Computed values

Crystal, System, Functional, Remark, Result
amorphous SiO2 with 4.1 OH per nm², "reaction O-H* + Ru(EtCp)(dmpd) → O-Ru(EtCp)* + Hdmpd (Ru(EtCp)(dmpd) = (2,4-dimethylpentadienyl)(ethylcyclopentadienyl)ruthenium) at a full inhibitor layer of acetic acid (bound by AcOH + OH* → C2H3O2* + H2O; 3.4 per nm²), 1.45 nm² cell, gas at 10 Pa", transition-state theory on r²SCAN+rVV10, "not checked against measurements; crowded by its periodic images; from a constrained structure, not a true saddle; one patch of a glass that a learned potential made; the slab has a lower form; with estimated vibrations", Arrhenius activation energy of the reaction from the adsorbed state (250 °C) 1.66 eV; log10 of the prefactor of the reaction from the adsorbed state in s⁻¹ (250 °C) 13.4; log10 of the rate constant of the reaction from the adsorbed state in s⁻¹ (250 °C) -2.7
bare W(110) surface, "reaction [C6H17NSi2]H* + Hf(NMe2)4 → [C6H17NSi2]Hf(NMe2)3* + HNMe2 (Hf(NMe2)4 = tetrakis(dimethylamido)hafnium) at a full inhibitor layer of hexamethyldisilazane (bound by SiMe3(NHSiMe3) → Si2C6H18N* + ½ H2; 2.0 per nm²), 1.48 nm² surface unit cell, gas-phase pressure of 10 Pa", transition-state theory on r²SCAN+rVV10, not checked against measurements; with estimated vibrations, Arrhenius activation energy of the reaction from the adsorbed state (250 °C) 0.60 eV; log10 of the prefactor of the reaction from the adsorbed state in s⁻¹ (250 °C) 8.5; log10 of the rate constant of the reaction from the adsorbed state in s⁻¹ (250 °C) 2.8; log10 of the reverse rate constant in s⁻¹ (250 °C) 4.7; log10 of the reaction probability per collision (250 °C) -11.0
amorphous Si3N4 with 4.3 NH2 and 4.3 NH per nm², "reaction [C5H7O2]* + Ru(C6H6)(chd) → [C5H7O2]Ru(C6H6)* + chd (Ru(C6H6)(chd) = (benzene)(1,3-cyclohexadiene)ruthenium) at a full inhibitor layer of acetylacetone (enol) (bound by Hacac + NH2* → C5H7O2* + NH3; 3.4 per nm²), less one molecule per cell,, 1.16 nm² cell, gas at 10 Pa", transition-state theory on HSE06-D3(BJ)//r²SCAN+rVV10, "not checked against measurements; from a constrained structure, not a true saddle; its edge-sharing tetrahedra may be unusually reactive; one patch of a glass that a learned potential made; the slab has a lower form; the true top may be higher; with estimated vibrations", Arrhenius activation energy of the reaction from the adsorbed state (250 °C) 2.86 eV; log10 of the rate constant of the reaction from the adsorbed state in s⁻¹ (250 °C) -14.3; log10 of the reaction probability per collision (250 °C) -27.1
amorphous Al2O3 with 7.2 OH per nm², "reaction O-H* + MoO2Cl2 → O-MoO2Cl* + HCl at a full inhibitor layer of chlorotrimethylsilane (bound by SiMe3Cl + H* → SiC3H9* + HCl; 2.7 per nm²), 1.11 nm² cell, gas at 10 Pa", transition-state theory on optB88-vdW//r²SCAN+rVV10, not checked against measurements; one patch of a glass that a learned potential made; the slab has a lower form; with estimated vibrations, Arrhenius activation energy of the reaction from the adsorbed state (400 °C) 0.85 eV; log10 of the rate constant of the reaction from the adsorbed state in s⁻¹ (400 °C) 6.8; log10 of the reverse rate constant in s⁻¹ (400 °C) 8.6; log10 of the reaction probability per collision (400 °C) -6.3
"TiN (100), bare", "reaction acetone → C3H5O* + H* (by C-H scission, on the surface's metal atoms), 1.16 nm² surface unit cell, gas-phase pressure of 10 Pa", transition-state theory on rev-vdW-DF2//r²SCAN+rVV10, this method missed its lab check on sticking probabilities, Arrhenius activation energy of the reaction from the adsorbed state (250 °C) 0.87 eV; log10 of the rate constant of the reaction from the adsorbed state in s⁻¹ (250 °C) 5.8; log10 of the reverse rate constant in s⁻¹ (250 °C) 5.3; log10 of the reaction probability per collision (250 °C) -4.3